Computed values

crystal & symmetry & method & result \\
\hline
monoclinic Al₃WTi₂ & P2/m & HSE12s+SOC & calculated band gap 0.00 eV \\
orthorhombic V₂Ni₂ZnO₈ & Cmce & N12 & largest spin moment on one atom 1.443 μB; energy of mixing from Zn3V2O8 and Ni3V2O8 in the Cmce structure 3.565 meV/atom \\